First-principles data

r2SCAN meta-GGA predicts that TiRhCu4 (#216) has an atomic volume of 12.5 A^3/atom.
DFT (PBEsol) gives TaNb3Mo4 (#47) (uniaxial [010] strain of -0.8%) (remark: without LO-TO splitting) a highest-frequency Γ mode without LO–TO splitting of 258 cm-1.
r2SCAN+D3(BJ) predicts that CdBe3S3Se (#25) has a lowest zone-center optical phonon frequency (negative if imaginary) of 67.56 cm-1, a mean clamped-ion dielectric constant of 5.361 and a static refractive index n(0) averaged over directions of 2.316.
MACE-MPA-0 (machine-learned potential) gives SrGa2O4 (strontium gallate) (#4) (remark: without LO-TO splitting) a highest-frequency Γ mode without LO–TO splitting of 715 cm-1.